compound & symmetry & method & remark & highest-frequency Γ mode without LO–TO splitting [cm^-1] \\
\hline
NbFe2Pd8 & C2/m & PET-OMat-S (machine-learned potential) & without LO-TO splitting & 206 \\
VNb & No. 25 & r2SCAN & without LO-TO splitting & 259 \\